DFT results

scission of surface-bound SiCl2CH3 into surface-bound CH3 and SiCl2 on Cu(111) by rev-vdW-DF2 => C-Si distance in the transition state (breaking bond) 2.66 Å, magnitude of the transition state's imaginary frequency (rigid slab) 148 cm-1, net Bader charge on the adsorbate in the transition state -0.13 e, zero-point correction to the forward barrier -0.05 eV
glassy InGaZnO4, In atom (bonded to 6 O; 4.00 Å from the defect) at an O vacancy holding one H (charge -1; as H on metal; the missing O was bonded to 2 Ga and 1 Zn; nearest metals Ga at 1.6 Å, Zn at 1.6 Å, Ga at 1.9 Å, Zn at 3.6 Å and Ga at 3.8 Å) by HSE06 on r²SCAN geometries (remark: such values missed their lab check, which had only other elements; a learned potential made the glass; metals trap two of the electrons, and in HSE06 such forms are almost never as stable as charge +1; includes a lasting rearrangement of the glass) => quadrupole coupling C_Q of ¹¹⁵In 161 MHz
silicon (110) surface, fully hydrogen-terminated with one H per top Si atom, after adsorbing 6.4 H per nm², 1.25 nm² supercell by HSE06//r²SCAN+rVV10 (remark: a rebuilt layer, which a real surface needn't reach; r2SCAN+rVV10 missed its lab check on level shifts) => highest occupied level of the slab's upper half (relative to vacuum) -5.14 eV, lowest unoccupied level of the slab's upper half (relative to vacuum) -3.41 eV
PCl3 → PCl2 + Cl (gas phase) by r²SCAN-D4//ωB97X-D3(BJ) (remark: not checked against measurements) => bond dissociation energy at 0 K 3.23 eV
monoclinic ZrO2 (P21/c), vacancy of O next to a vacancy of Zr, charge -2, on the O site with 3 Zr at 2.05 to 2.16 Å, atom: Zr with 6 O at 1.93 to 2.27 Å, 2.3 Å from the defect by HSE06 ΔSCF on r²SCAN geometries (remark: such values missed their lab check, which had only other elements) => core-level Zr 3d binding-energy shift (relative to the perfect crystal) -0.45 eV
Ru(0001) with one hcp-bound O atom per four top-layer Ru atoms (2×2 periodicity), N atom (bonded to 2 C and Ti; one of 2 alike) of intact adsorbed Ti(NMe2)4, adsorbed at a surface density of 0.99 × 10¹⁴ per cm² by r²SCAN ΔSCF on r²SCAN+rVV10 geometries (remark: its lab check passed, but had no case like this) => core-level N 1s binding energy (from the Fermi level, calibrated to one measured line) 398.12 eV
CH2C(N)NH* dissociation to CH2C(N)N* + H* on the NiSi(111) surface exposing both Ni and Si by rev-vdW-DF2 (remark: the surface itself rearranges) => N-H distance in the transition state (breaking bond) 1.65 Å, magnitude of the transition state's imaginary frequency (rigid slab) 990 cm-1, net Bader charge on the adsorbate in the transition state -2.58 e, zero-point correction to the forward barrier -0.20 eV
α-AlF3(01-12) with one added AlF3 unit, ligand transfer F* + AlCl2(CH3) → Cl* + AlFCl(CH3), which hands Cl to the added Al atom (originally bonded to 5 F), 1.92 nm² cell by RPBE//r²SCAN+rVV10 (remark: not checked against measurements) => adsorption energy before reaction (negative if bound) -1.02 eV, reaction energy (from the separated reactants to the separated products) 0.34 eV, reaction energy (from the separated reactants to the adsorbed products, before desorption) -0.14 eV, desorption energy of the gaseous product 0.48 eV, reaction energy (from the separated reactants to the separated products, in the surface's lowest form found) 0.08 eV
amorphous In-Ga-Zn oxide (In:Ga:Zn = 10:1:1), O atom (neighbours In at 2.15 Å (which has 3 O), In at 2.17 Å (5 O), In at 2.19 Å (5 O), In at 2.37 Å (6 O); 2.45 Å from the defect) at an O vacancy (charge 0; the missing O was bonded to 3 In; nearest metals In at 1.5 Å, In at 1.9 Å, In at 2.6 Å, In at 3.0 Å and In at 3.5 Å) by LAK on r²SCAN geometries (remark: such values missed their lab check; a learned potential made the glass) => quadrupole coupling C_Q of ¹⁷O 1.63 MHz, field-gradient asymmetry η 0.30
Pbca HfO2 doped with V on 12.5% of cation sites, charge-compensated by vacancies on 3.12% of cation sites, σ = 0, single SQS configuration, Hf27V4O64 by r²SCAN+rVV10 => effective coordination number of V 4.1, mean bond length of V 1.819 Å, effective coordination number of Hf 6.7, mean bond length of Hf 2.125 Å, effective coordination number of O 3.1, mean bond length of O 2.066 Å
Rh adatom on RhSi(110) (B20 structure, Si-terminated), most stable bulk-truncated termination by r²SCAN (remark: not checked against measurements; uses lower magnetic states in which it wasn't relaxed) => Vineyard attempt frequency (along [001]) 7.9 THz, magnitude of the saddle's imaginary frequency (along [001]) 1.3 THz
adsorbed PCl3 on a fluorinated monoclinic HfO2 (-111) surface carrying 18.3 F atoms per nm², molecular adsorbate, areal density 0.76 nm⁻² by RPBE-D3//r²SCAN+rVV10 (remark: not checked against measurements; the surface is metastable, as it has a lower form) => adsorption energy (negative if bound) -0.26 eV
gas-phase reaction PH2(OSiMe3) → PH2 + OSiMe3 by PBE0-D3(BJ) (remark: not checked against measurements) => bond dissociation enthalpy at 298 K 370.7 kJ/mol, reaction entropy at 298 K and 1 bar 164 J/(mol K)
a single In adatom on bare InP(110) by PBEsol (remark: the same calculation in r2SCAN+rVV10 missed its lab check on metal adatoms) => adsorption energy from the free atom (negative if bound) -2.129 eV
AlMe3 adsorbed on bare wurtzite ZnO(10-10), coverage 0.75 per nm², reacted: split into AlC2H6 (on O and Zn) and CH3 (on Zn), 1 Al-C bond opened by HSE06-D3//r²SCAN+rVV10 (remark: not checked against measurements; counts from the monomer, though the vapour can be largely dimers; other products may be lower) => reactive adsorption energy from the gas (negative if exothermic) -2.83 eV
Si28B24N54C8H10 model of amorphous SiBCN with 8 at.% hydrogen, one triplet O2 molecule by r²SCAN+rVV10 (remark: not checked against measurements; the glass is a bond-switching model; the search can miss sites where the gas takes an electron or reacts; for the intact gas, which may also react with the glass; may be too low, as a cell with no path isn't counted; in some cells counted from a lower form of the glass, or another electronic state may be lower, or the gas reacts beyond the saddle, or the gas is partly an ion, which semilocal DFT favours, or some of the gas's spin passes to the glass) => barrier to diffusion (highest point of the easiest path through the glass, relative to the lowest site, median over 4 cells) 1.40 eV, barrier to diffusion with zero-point energy (highest point of the easiest path through the glass, relative to the lowest site, median over 4 cells) 1.43 eV
aqueous conversion of [Fe(C2H3N3)(H2O)5]³⁺ (octahedral, sextet, ligand bound by 1 ring N, protonated at ring N) to [Fe(C2H4N3)(OH)(H2O)4]³⁺ (octahedral, sextet, ligand bound by 1 ring N, protonated at ring N ×2), balanced by liquid water; ligand, in any protonation state: 1,2,4-triazole by ωB97M-V/SMD//B3LYP-D4 with no outer waters (remark: not checked against measurements) => standard Gibbs energy change at 25 °C 10.0 kJ/mol
BPSG with an atomic ratio B:P:Si = 3:2:14 (modeled as Si28B6P4O75), reaction Si-O + H2O → Si-OH + H-O of one molecule with one Si-O bond, single typical site: bond length 1.64 Å, Si under attack with 4 O neighbors, departing O with 2 Si neighbors and a bond angle of 128° by r²SCAN+rVV10 (remark: this method missed its lab check on reaction energies; the glass is a bond-switching model) => reaction energy (from the free gas and the empty glass, negative if favourable) 0.03 eV
A15 Mo3Al (#223) by PBEsol + Boltzmann transport (remark: the same calculation in r2SCAN missed its lab check) => phonon-limited resistivity at 295 K 19.0 μΩ cm, phonon-limited resistivity at 373 K 25.0 μΩ cm, phonon-limited resistivity at 673 K 48.0 μΩ cm
gaseous Mo(NtBu)(NH2), name: amido(tert-butylimido)molybdenum by ωB97M-V//ωB97X-D3(BJ) => ground-state spin multiplicity 4
ferroelectric LiTaO3 (R3c), Mo on Li's site by HSE06 => distance from the Mo atom to its nearest neighbour, O (charge +2) 2.09 Å, displacement of the Mo atom from the lattice site (charge +2) 0.20 Å, distance from the Mo atom to its nearest neighbour, O (charge +1) 2.11 Å, displacement of the Mo atom from the lattice site (charge +1) 0.39 Å, distance from the Mo atom to its nearest neighbour, O (charge -1) 2.16 Å, displacement of the Mo atom from the lattice site (charge -1) 0.47 Å
one Ag atom on free-standing graphene with a six-atom hole (one ring) whose 6 rim atoms each carry one H, where it lands by r²SCAN+rVV10 => Bader charge of Ag 0.10 e, Hirshfeld moment of Ag 0.66 μB, net spin moment 1 μB, shortest Ag-C distance 2.41 Å
N on O's site in a stack of amorphous Al2O3 between TaN(001) electrodes, 2.1 Å from the electrode's outer plane at interface 1, at a site bonded to 2 Al + 1 Ta, 8.0×10¹³ per cm² by PBEsol (remark: one site in one model; not checked against measurements) => formation energy at the electrode's Fermi level (against N2 molecules and O2 molecules) 2.66 eV
interstitial Tl in a-SiCN:H with 39 at.% H, average of the lowest-energy sites of the cells by HSE06 on r²SCAN geometries (remark: not checked against measurements; the glass is a bond-switching model; this method may prefer other sites; a charge between them is left out, as it didn't stay on the guest) => transition level above valence band (+3/+1) 0.10 eV